Compound & System & Functional & Remark & Segregation energy from the same sort of site in bulk NiAl (negative if bound) at the most stable site [eV] \\
\hline
CsCl-type NiAl Σ3 (112)[1-10] symmetric tilt boundary with Ru replacing Al & areal solute density 1.24 atoms/nm² & r²SCAN & not checked against measurements; a lower, rearranged form isn't counted & -0.54 \\